{"compound": "SrTeSe₂", "space_group": "P4mm, No. 99", "method": "LDA", "remark": "doubtful: the k-mesh, or the interpolation on it, may be too coarse", "N(E) within ~0.2 eV of EF [states/eV per atom]": 0.027}
{"compound": "Ag₂SnSbSe₄", "space_group": "P2/m, No. 10", "system": "under biaxial strain of -2.4% in the (001) plane", "method": "r2SCAN", "unit-cell edge length a [Å]": 6.794, "lattice constant b [Å]": 3.958, "lattice parameter c [Å]": 7.187, "mass per unit volume [g/cc]": 7.002, "average nearest-neighbor distance ⟨dNN⟩ [Å]": 2.817, "d_min(Se–first shell) [Å]": 2.800}